Crystal & Case & Theory & Remark & Result \\
\hline
Ru(0001) slab with an ordered (2×2) overlayer of O adatoms in threefold hcp positions (¼ monolayer) & Cl atom (bonded to Mo; one of 2 alike) of intact adsorbed MoOCl4, adsorption density 0.99 nm⁻² & PBEsol ΔSCF on r2SCAN+rVV10 geometries & its lab check passed, but had no case like this; at best metastable, as a reacted form is lower & Cl 2p3/2 XPS peak position on a Fermi-referenced binding-energy scale calibrated with one measured line 197.63 eV \\
the aqueous conversion of [Fe(CN)5(H2O)]³⁻ (octahedral, singlet, ligand bound by 5 C) to [Fe(CN)5]³⁻ (trigonal bipyramidal, quintet, ligand bound by 5 C) & balanced by liquid water; ligand, in any protonation state: cyanide & ωB97M-V/SMD//B3LYP-D4 with no outer waters & not checked against measurements; a species may have a lower form & standard free energy change ΔG° at 25 °C 44.2 kJ/mol \\